Simulation summary

Na₃ZnCl₅ (No. 140) was studied in PET-OMat-S (machine-learned potential), where its lowest optical phonon at the zone centre (negative if imaginary) equals -78.05 cm⁻¹.
ordered InP₀.₅As₀.₅ (No. 115) (+1% [001] uniaxial strain) was studied in DFT (PBEsol), where its lowest optical phonon at the zone centre (negative if imaginary) equals 56.21 cm⁻¹.
Within PBEsol+D3(BJ), InTe (No. 194) (-1.2% isotropic strain within the (0001) plane) is found to have a lowest optical phonon at the zone centre (negative if imaginary) of 26.44 cm⁻¹.
Within PBE+SOC, a sheet of Sc2Se2Te is found to have a lowest optical phonon at the zone centre (negative if imaginary) of 55.51 cm⁻¹.
Within PET-OMAD-S (machine-learned potential), trigonal Te (No. 152) (-1.5% isotropic strain within the (101̄0) plane) is found to have a lowest optical phonon at the zone centre (negative if imaginary) of 55.69 cm⁻¹.
Within rVV10, PaOBr₃ (No. 12) (sheared by +2.4% between the [100] and [010] axes) is found to have a lowest optical phonon at the zone centre (negative if imaginary) of 27.79 cm⁻¹.
L12 Cu₃Ag (No. 221) (-1% isotropic strain within the (001) plane) was studied in PET-OMat-S (machine-learned potential), where its lowest optical phonon at the zone centre (negative if imaginary) equals 116.0 cm⁻¹.
A two-dimensional crystal of ZrAsBr (+2% in-plane biaxial strain) was studied in PET-MAD-S 1.6 (machine-learned potential), where its lowest optical phonon at the zone centre (negative if imaginary) equals 89.44 cm⁻¹.
Within DFT (PBEsol), tetragonal BaTiO3 (P4mm) is found to have a lowest optical phonon at the zone centre (negative if imaginary) of -106.8 cm⁻¹, a mean electronic relative permittivity of 6.288 and a long-wavelength refractive index (mean over directions) of 2.508. Measurements on it find an electronic permittivity of 5.8 (square of refractive index) and a refractive index of 2.4 (perovskite).
ordered Mg₀.₅Cd₀.₂₅Zn₀.₂₅Se (No. 156) was studied in PET-OMAD-S+D3(BJ) (machine-learned potential), where its lowest optical phonon at the zone centre (negative if imaginary) equals 28.74 cm⁻¹.
A two-dimensional crystal of AlBr₃ (lattice parameters set to IrBr₃ values) was studied in PET-OMat-S (machine-learned potential), where its lowest optical phonon at the zone centre (negative if imaginary) equals 63.65 cm⁻¹.
Within GFN1-xTB (tight binding), a two-dimensional crystal of GaP is found to have a lowest optical phonon at the zone centre (negative if imaginary) of -63.98 cm⁻¹.
Within PET-MAD-S 1.6 (machine-learned potential), Ge5HfN8 (Pm) is found to have a lowest optical phonon at the zone centre (negative if imaginary) of 58.87 cm⁻¹.
Within DFT (PBE), ZrO₂ (No. 60) is found to have a lowest optical phonon at the zone centre (negative if imaginary) of 123.7 cm⁻¹, a mean electronic relative permittivity of 5.082 and a long-wavelength refractive index (mean over directions) of 2.254. In experiments on ZrO2 (phase not stated), the electronic permittivity is 4.8 (refractive index squared) and the refractive index is 2.13.
wurtzite CdTe (No. 186) (-0.8% isotropic strain within the (0001) plane) was studied in DFT (PBEsol), where its lowest optical phonon at the zone centre (negative if imaginary) equals 27.07 cm⁻¹.
Sb₂WO₆ (No. 41) was studied in MACE-MPA-0+D3(BJ) (machine-learned potential) (remark: doubtful: it relaxed to a cell whose proportions differ from the given one's by over 8%), where its lowest optical phonon at the zone centre (negative if imaginary) equals -54.60 cm⁻¹.